1. La-Pt compound La₃Pt₄ (R3̄), cobalt substituting for platinum (site 2 of 3), on 1 of 16 sublattice sites: AM05 (remark: doubtful: it includes the strain energy of another functional's geometry) substitution energy 2.19 eV
2. Au-Ag compound AuAg₂ (Immm), cadmium substituting for gold, on 1 of 9 sublattice sites: r2SCAN (remark: doubtful) substitution energy 0.02 eV
3. Sr-Au-Al compound Sr₃Au₂Al₇ (C2/m), tin substituting for aluminum (7-fold site), on 1 of 21 sublattice sites: HSE06 (remark: doubtful: it includes the strain energy of another functional's geometry) substitution energy -0.14 eV
4. niobium sulfide NbS₂ (P6̄m2), arsenic substituting for sulfur (site 3 of 4), on 1 of 24 sublattice sites: optPBE-vdW substitution energy 2.08 eV
5. rhodium arsenide RhAs₃ (Im3̄), iron substituting for rhodium, on 1 of 8 sublattice sites: mBEEF (remark: doubtful: it includes the strain energy of another functional's geometry) substitution energy 1.40 eV
6. MgCd₄S₃Se₂ (Cm), bismuth substituting for cadmium (next to 4 Se), on 1 of 12 sublattice sites: r2SCAN substitution energy 2.32 eV
7. L10 AuCu (P4/mmm), lead substituting for gold, on 1 of 16 sublattice sites: PET-OMat-S (machine-learned potential) substitution energy 1.04 eV
8. c-Na₃PSe₄, sulfur substituting for selenium, on 1 of 16 sublattice sites: r2SCAN+D3(BJ) substitution energy -0.41 eV
9. SbTe (P3̄m1), molybdenum substituting for antimony (site 1 of 3), on 1 of 18 sublattice sites: rVV10 (remark: doubtful) substitution energy 1.21 eV
10. potassium scandium ruthenium oxide K₂ScRuO₆ (Fm3̄m), rubidium substituting for potassium, on 1 of 8 sublattice sites: LDA substitution energy 0.24 eV
11. niobium sulfide Nb₃S₄ (P6₃/m), gadolinium substituting for niobium, on 1 of 12 sublattice sites: PBEsol substitution energy -0.90 eV
12. silver zinc tin sulfide Ag₂ZnSnS₄ (I4̄2m), niobium substituting for silver, on 1 of 10 sublattice sites: PET-OMat-S (machine-learned potential) substitution energy 0.16 eV